DFT results

LDA predicts that CuAl3As2Se2 (P-4m2, tetragonal) (remark: doubtful: it includes the strain energy of another functional's geometry) has an energy of formation of -0.53 eV per atom.
r²SCAN+SOC gives tantalum zirconium molybdenum phosphide (Ta2ZrMoP4) (P3m1, trigonal) a density of states within about 0.2 eV of the Fermi level of 0.284 states/eV per atom.
r2SCAN gives potassium lanthanum niobium oxide (KLa2NbO6) (C2/m, monoclinic) (-1% biaxial strain in the (001) plane) a volume of 15.6 Å³ per atom.
HLE17 gives Ag2Pb2BrCl5 (Cm, monoclinic) (remark: doubtful) a hole mass (harmonic mean over directions) of 1.416 m_e.